Task: estimate the r2SCAN result for Cu3AgBi2O6 in P21/c (remark: doubtful: the cell and its end members may not have kept one structure).
Answer: E_mix (ref. Ag2BiO3 and Cu2BiO3, both Pc) -5.997 meV/atom

Task: estimate the SevenNet-0 (machine-learned potential) result for Ag3Bi2CuO6 in #7 (remark: doubtful: the cell and its end members may not have kept one structure).
Answer: E_mix (ref. Ag2BiO3 and Cu2BiO3, both Pc) 20.86 meV/atom